the reaction SiCl2I2* → SiClI2* + Cl* on Si-terminated TiSi(210) (axes b < c < a); r2SCAN+rVV10//rev-vdW-DF2 (remark: not checked against measurements; an adsorbate has partly split); reaction energy at infinite separation of the adsorbed species: -0.83 eV
AlN(0001), with NH2 on three in four of the top Al atoms and NH3 on the rest, surface N atom (bonded to 2 H and Al, and to Mo of the adsorbate; accepting an H bond from N, donating 2 H bonds to N; 0.2 Å above the adsorbate-free surface's top heavy atom) beside intact adsorbed MoO2Cl2, coverage 1.00 per nm²; r2SCAN ΔSCF on r2SCAN+rVV10 geometries (remark: its lab check passed, but had no case like this; the slab has an unscreened polarization field); final-state relaxation term in BE(N 1s) − BE(substrate N 1s): 0.30 eV